DFT results

Crystal  System  Theory  Remark  log10(k/s⁻¹) from the adsorbed state at 250 °C
a-HfO2 slab with 6.7 surface OH per nm²  reaction O-[C8H11O2Si]* + HfCp(NMe2)3 → O-Hf(C5H5)(NMe2)2* + [C8H11O2Si]NMe2* (HfCp(NMe2)3 = (cyclopentadienyl)tris(dimethylamido)hafnium) at a full inhibitor layer of trimethoxy(phenyl)silane (bound by SiPh(OMe)3 + H* → SiC8H11O2* + CH4O; 2.5 per nm²), less one molecule per cell,, 1.19 nm² slab cell, gas phase at 10 Pa  transition-state theory on optB88-vdW//r2SCAN+rVV10  not checked against measurements; an unconfirmed saddle; one patch of a glass that a learned potential made; other bonds change too; the reference layer relaxed to a lower form; with estimated vibrations  -9.5
bare (0001) face of ruthenium  reaction Hf(NMe2)4 → Hf(NMe2)3* + NMe2* (Hf(NMe2)4 = tetrakis(dimethylamido)hafnium) at a full inhibitor layer of 1-hexene (bound by BuCHCH2 → C6H11* + ½ H2; 4.4 per nm²), 1.57 nm² slab cell, gas phase at 10 Pa  transition-state theory on rev-vdW-DF2//r2SCAN+rVV10  not checked against measurements; from a constrained structure, not a true saddle; with estimated vibrations  -35.6
amorphous Si3N4 with 4.3 NH2 and 4.3 NH per nm², carrying the product of N-H* + MoO2(acac)2 → N-MoO2(acac)* + Hacac  reaction MoO2(acac)* + H2 → MoHO(OH)(acac)*, 2.33 nm² cell, gas at 10 Pa  transition-state theory on optB88-vdW//r2SCAN+rVV10  not checked against measurements; its edge-sharing tetrahedra may be unusually reactive; one patch of a glass that a learned potential made; the precursor's own reaction is doubtful; the reference surface relaxed to a lower form; the slab has a lower form; with estimated vibrations  -4.5
bare cubic TaN(100), distorted  reaction Ru(EtCp)2 → C14H17Ru* + H* (by C-H scission, with the H going to the surface's N; Ru(EtCp)2 = bis(ethylcyclopentadienyl)ruthenium), 1.54 nm² cell, gas at 10 Pa  transition-state theory on rev-vdW-DF2//r2SCAN+rVV10  this method missed its lab check on sticking probabilities; a structure isn't fully relaxed; its electronic state is in doubt; the ideal slab's distortion is peculiar to this cell; with estimated vibrations  0.1
hydroxylated wurtzite ZnO(0001), with 5.6 bridging OH per nm²  reaction Ru(EtCp)2 → Ru(EtCp)* + EtCp* (Ru(EtCp)2 = bis(ethylcyclopentadienyl)ruthenium) at a full inhibitor layer of (dimethylamino)trimethylsilane (bound by SiMe3(NMe2) + H* → SiC3H9* + C2H7N; 2.8 per nm²), 1.44 nm² cell, gas at 10 Pa  transition-state theory on rev-vdW-DF2//r2SCAN+rVV10  not checked against measurements; from a constrained structure, not a true saddle; other bonds change too; the polar slab has an unscreened field; with estimated vibrations  -43.4
W(110), with half a layer of O in threefold hollows (2×1)  reaction [C2H6N]* + Ru(EtCp)2 → EtCp* + [C2H6N]Ru(EtCp) (Ru(EtCp)2 = bis(ethylcyclopentadienyl)ruthenium) at a full inhibitor layer of (dimethylamino)trimethylsilane (bound by SiMe3(NMe2) → SiC3H9* + C2H6N*; 1.2 per nm²), 1.70 nm² cell, gas at 10 Pa  transition-state theory on optB88-vdW//r2SCAN+rVV10  not checked against measurements; an inhibitor lifts off the surface, over an unknown barrier; from a constrained structure, not a true saddle; with estimated vibrations  -21.9
a-SiO2 slab with 4.1 surface OH per nm²  reaction O-[C3H9Si]* + Ta(NtBu)(NMe2)3 → O-Ta(NtBu)(NMe2)2* + [C3H9Si]NMe2 (Ta(NtBu)(NMe2)3 = (tert-butylimido)tris(dimethylamido)tantalum) at a full inhibitor layer of (dimethylamino)trimethylsilane (bound by SiMe3(NMe2) + H* → SiC3H9* + C2H7N; 2.8 per nm²), 1.45 nm² slab cell, gas phase at 10 Pa  transition-state theory on HSE06-D3(BJ)//r2SCAN+rVV10  not checked against measurements; from a constrained structure, not a true saddle; one patch of a glass that a learned potential made; the slab has a lower form; with estimated vibrations  -15.4
a-MoO3 surface (4.1 OH nm⁻²) representing the native oxide of molybdenum  reaction Mo(PhEt)2 → C16H19Mo* + H* (by C-H scission; Mo(PhEt)2 = bis(ethylbenzene)molybdenum), 1.46 nm² slab cell, gas phase at 10 Pa  transition-state theory on optB88-vdW//r2SCAN+rVV10  r2SCAN+rVV10 missed its lab check on sticking probabilities; a higher saddle may lie on the way; a lower path may exist; one patch of a glass that a learned potential made; with estimated vibrations  -10.8